DFT results

compound  symmetry  case  theory  remark  result
Ti6AgAl  P-6m2  -  r²SCAN+SOC  doubtful: the average over energy may be far from the value at the Fermi level itself, and can even change the other way  electronic DOS in a window of about ±0.2 eV centered on the Fermi energy 1.396 states/eV per atom
MgRuGa  Pmmm  +2.4% biaxial strain in the (100) plane, other dimensions held  LDA (VWN)  -  electronic DOS in a window of about ±0.2 eV centered on the Fermi energy 0.659 states/eV per atom; average electron speed at the Fermi level 4.171 10⁵ m/s
ZnAu₂Sr  R3̄m  -  WC  -  electronic DOS in a window of about ±0.2 eV centered on the Fermi energy 0.382 states/eV per atom; average electron speed at the Fermi level 8.268 10⁵ m/s
PtCoGe  F4̄3m  -  AM05+SOC  -  electronic DOS in a window of about ±0.2 eV centered on the Fermi energy 0.615 states/eV per atom; average electron speed at the Fermi level 4.654 10⁵ m/s
W₄Ta  R3̄m  biaxial ε∥ = +2%, (112̄0) plane  LDA  -  electronic DOS in a window of about ±0.2 eV centered on the Fermi energy 0.388 states/eV per atom; strain energy Es 18.44 meV per atom; average in-plane normal stress (+ tensile, − compressive) 9.033 GPa
CaAgGa2Si  Imm2  on the lattice of CaCuGa2Si  r2SCAN  -  electronic DOS in a window of about ±0.2 eV centered on the Fermi energy 0.185 states/eV per atom; intraband plasma frequency ωp (isotropic average) 4.901 eV; mean ρ0 × λ over crystal directions 20.05 10⁻¹⁶ Ω m²
ZnNiCoZr  F4̄3m  -0.5% uniaxial strain parallel to [111]  HSE06  -  electronic DOS in a window of about ±0.2 eV centered on the Fermi energy 0.656 states/eV per atom; average electron speed at the Fermi level 3.996 10⁵ m/s; strain energy Es 0.222 meV per atom; axial stress under uniaxial loading (tensile positive) -1.070 GPa
Ru2AgGa4  I4/mmm  -  r2SCAN  -  electronic DOS in a window of about ±0.2 eV centered on the Fermi energy 0.410 states/eV per atom